Calculated properties

1. alpha-quartz SiO2 (P3221), substitutional B on the Si site neighboring Na in an interstitial position, charge +1, C1 symmetry, local vibrational mode: the 4th highest of 4, in a phonon gap: r²SCAN (remark: may lie within the host's longitudinal optical band) fraction of the mode's kinetic energy on a nearby Si atom (largest contribution among 3 such atoms) 0.20, mode kinetic energy fraction on the defect B 0.17, fraction of the mode's kinetic energy on one O atom 1.36 Å from the defect B atom 0.16, modal KE fraction (nearby Si, 2nd highest value of 3) 0.11, fraction of the mode's kinetic energy on one O atom 1.35 Å from the defect B atom 0.07, fraction of the mode's kinetic energy on one O atom 1.39 Å from the defect B atom 0.07
2. wurtzite GaN (P63mc), Si on Ga's site next to interstitial H, charge 0, Cs symmetry, local vibrational mode: the 6th highest of 11, mostly of atoms other than the defect's H and Si: r²SCAN (remark: may lie within the host's longitudinal optical band) proportion of the vibrational mode's kinetic energy carried by an N neighbour 1.82 Å away from the Si of the defect (greatest share of 3 such neighbours) 0.25, fraction of the mode's kinetic energy on an N atom 1.82 Å from the defect's Si (2nd largest fraction among 3 such atoms) 0.19, mode kinetic energy fraction on N at 1.82 Å from the defect Si atom (3rd highest value among 3 such neighbors) 0.14, fraction of the mode's kinetic energy on a nearby N atom (largest contribution among 3 such atoms) 0.10, modal KE fraction (nearby N, 2nd highest value of 3) 0.10, mode kinetic energy fraction on the 3rd-largest contributor of 3 nearby N atoms 0.09